Calculated properties

formula & symmetry & system & theory & remark & result \\
\hline
platinum dialuminide (PtAl2) & Fm-3m, no. 225 & Ag_Pt & optB86b-vdW on r²SCAN geometries & not checked against measurements & heat of solution of silver (references: bulk Ag and bulk Pt) 2.51 eV \\
Mo3Al & Pm-3n & interstitial Ar, most stable site, Ar next to 3 Mo and 2 Al, Ar taken from Ar gas & r²SCAN & not checked against measurements & E_sol (no ZPE) 12.69 eV; zero-point-corrected energy of solution ΔE_sol 12.75 eV \\
vanadium(III) nitride (VN) & P-6m2, no. 187 & Mn_V & optB86b-vdW on r²SCAN geometries & not checked against measurements & heat of solution of manganese (references: bulk Mn and bulk V) 1.96 eV \\
rhodium monosilicide (RhSi) & Pnma, no. 62 & P at a vacancy trap on the Rh sublattice, P next to 5 Rh and 3 Si, one Si atom moved from its own site to a site of Rh, including the vacancy's formation, P taken from P2 gas, removed Rh referred to the pure element & PBEsol on rescaled r²SCAN geometries & not checked against measurements & E_sol (no ZPE) 1.73 eV; impurity solution energy after r2SCAN zero-point correction 1.77 eV \\
divanadium nitride (V2N) & P-31m, no. 162 & Hf_V & PBEsol on r²SCAN geometries & not checked against measurements & heat of solution of hafnium (references: bulk Hf and bulk V) 0.41 eV \\
moly disilicide (MoSi2) & I4/mmm, no. 139 & F at a vacancy trap on the Mo sublattice, F next to 1 Si, including the vacancy's formation, F taken from HF with release of H2, removed Mo referred to the pure element & RPBE on rescaled r²SCAN geometries & not checked against measurements; vacancy energies converge slowly with the cell's size in this crystal & E_sol (no ZPE) 4.96 eV; impurity solution energy after r2SCAN zero-point correction 4.91 eV \\
iridium monosilicide (IrSi) & Pnma, no. 62 & Ga_Ir, rich limits set by the pure elements or spontaneous vacancies, ignoring other compounds & optB86b-vdW on r²SCAN geometries & not checked against measurements & defect formation energy of dissolved Ga, Ir-rich chemical potentials, bulk Ga reference 1.02 eV; defect formation energy of dissolved Ga, Si-rich chemical potentials, bulk Ga reference -0.28 eV \\
ruthenium monosilicide (RuSi) & Pm-3m, no. 221 & Na_Ru, rich limits set by the pure elements or spontaneous vacancies, ignoring other compounds & optB86b-vdW on r²SCAN geometries & not checked against measurements & defect formation energy of dissolved Na, Ru-rich chemical potentials, bulk Na reference 3.26 eV; defect formation energy of dissolved Na, Si-rich chemical potentials, bulk Na reference 2.66 eV \\
dinickel silicide (Ni2Si) & Pnma, no. 62 & vanadium dopant on a Si site, rich limits set by the pure elements or spontaneous vacancies, ignoring other compounds & r²SCAN & not checked against measurements & defect formation energy of dissolved V, Ni-rich chemical potentials, bulk V reference -0.11 eV; defect formation energy of dissolved V, Si-rich chemical potentials, bulk V reference 1.48 eV \\
Ti2AlN & P63/mmc & F trapped at a vacancy of Ti, F next to 1 Al and 2 Ti, including the vacancy's formation, F taken from F2 gas, removed Ti referred to the pure element & r²SCAN & not checked against measurements & E_sol (no ZPE) -0.02 eV; zero-point-corrected energy of solution ΔE_sol 0.02 eV \\
titanium monosilicide (TiSi) & Pnma, no. 62 & Mo_Si, rich limits set by the pure elements or spontaneous vacancies, ignoring other compounds & PBEsol on r²SCAN geometries & not checked against measurements & defect formation energy of dissolved Mo, Ti-rich chemical potentials, bulk Mo reference 1.33 eV; defect formation energy of dissolved Mo, Si-rich chemical potentials, bulk Mo reference 3.03 eV \\
Al3Ni2 & P-3m1, no. 164 & N_i, most stable site, N next to 4 Al, host Ni displaced off the lattice sites, N taken from N2 gas & r²SCAN & not checked against measurements; the lowest interstitial has a host atom off its site, which may take a high barrier to reach; in the undisturbed crystal it would dissolve less, bind to vacancies more strongly and perhaps move faster & E_sol (no ZPE) 0.66 eV; zero-point-corrected energy of solution ΔE_sol 0.67 eV \\
RuTi & Pm-3m, no. 221 & Cr_Ru, rich limits set by the pure elements or spontaneous vacancies, ignoring other compounds & PBEsol on r²SCAN geometries & not checked against measurements & defect formation energy of dissolved Cr, Ru-rich chemical potentials, bulk Cr reference 1.10 eV; defect formation energy of dissolved Cr, Ti-rich chemical potentials, bulk Cr reference -0.41 eV \\
tantalum(IV) carbide (TaC) & Fm-3m, no. 225 & La_Ta, rich limits set by the pure elements or spontaneous vacancies, ignoring other compounds & optB86b-vdW on r²SCAN geometries & not checked against measurements & defect formation energy of dissolved La, Ta-rich chemical potentials, bulk La reference 3.20 eV; defect formation energy of dissolved La, C-rich chemical potentials, bulk La reference 2.61 eV \\
hafnium(III) nitride (HfN) & Fm-3m, no. 225 & Y_Hf, rich limits set by the pure elements or spontaneous vacancies, ignoring other compounds & PBEsol on r²SCAN geometries & not checked against measurements & defect formation energy of dissolved Y, Hf-rich chemical potentials, bulk Y reference -0.31 eV; defect formation energy of dissolved Y, N-rich chemical potentials, bulk Y reference -2.21 eV \\
single Co impurity atom in glassy SiOₓ with x = 1.75 & - & charge +3, Fermi level at mid-gap, mean over cells' lowest sites & r²SCAN+rVV10 on r²SCAN geometries & not checked against measurements; the glass is a bond-switching model; charge or spin leaves the guest in some cells & incorporation energy with respect to bulk Co 8.52 eV; solution energy relative to an isolated Co atom 3.63 eV \\